An O atom (bonded to 4 Zn; 3.01 Å from the defect) at an O vacancy (charge 0; the missing O was bonded to 2 Ga and 1 Zn; nearest metals Zn at 1.6 Å, Ga at 1.6 Å, Ga at 2.7 Å, Zn at 3.7 Å and Ga at 3.7 Å) in a-GaZnO (Ga:Zn = 1:1) was studied in r²SCAN (remark: such values missed their lab check; a learned potential made the glass), where its ¹⁷O quadrupole coupling constant (C_Q) equals 1.56 MHz and its electric-field-gradient (EFG) asymmetry η equals 0.32.